First-principles data

[TPSS] NiCoB2 in Amm2, #38, substitutional C impurity at the B site (next to 2 B), 25% C-doped (remark: doubtful: the average over energy may be far from the value at the Fermi level itself, and can even change the other way): density of states within about 0.4 eV of the Fermi level = 0.471 states/eV per atom
[PBEsol] Pd2SrAs2 in I4/mmm, #139, substitutional La impurity at the Sr site, 1/5 substitution: density of states within about 0.4 eV of the Fermi level = 0.406 states/eV per atom
[LDA] PbGe in F-43m, #216, neutral H at an interstitial site, 32-atom simulation cell: density of states within about 0.4 eV of the Fermi level = 0.135 states/eV per atom
[PBEsol] ordered W0.25Mo0.75N in P-3m1, #164, substitutional Ta impurity at the W site, 1/4 substitution: density of states within about 0.4 eV of the Fermi level = 0.373 states/eV per atom
[optB88-vdW] Ir5Ru3 in Amm2, #38: density of states within about 0.4 eV of the Fermi level = 1.020 states/eV per atom
[GFN1-xTB (tight binding)] TaSi4C5 in P3m1, neutral O interstitial, 40-atom cell: density of states within about 0.4 eV of the Fermi level = 0.246 states/eV per atom
[PBE] W5Mo2 in I4/mmm, Nb substituting for Mo, 10% Nb: density of states within about 0.4 eV of the Fermi level = 0.498 states/eV per atom
[WC] Pt3Ge2 in Cmcm, #63, substitutional Bi impurity at the Ge site (7-fold site), 25% Bi-doped: density of states within about 0.4 eV of the Fermi level = 0.377 states/eV per atom
[PBEsol] Al9WTi2 in P4/mmm, #123, substitutional Sc impurity at the Ti site, 1/4 substitution: density of states within about 0.4 eV of the Fermi level = 0.569 states/eV per atom
[r2SCAN] ordered Sn0.5Ge0.5 in I-4m2, #119: density of states within about 0.4 eV of the Fermi level = 0.092 states/eV per atom
[PBEsol] AlPdLi2 in F-43m, #216, neutral Li vacancy defect (next to 4 Al and 4 Li), 64-atom simulation cell: density of states within about 0.4 eV of the Fermi level = 0.386 states/eV per atom
[PBE] Pt4GeSi3 in Pm, As substituting for Si (site 1 of 3), 16.7% As: density of states within about 0.4 eV of the Fermi level = 0.316 states/eV per atom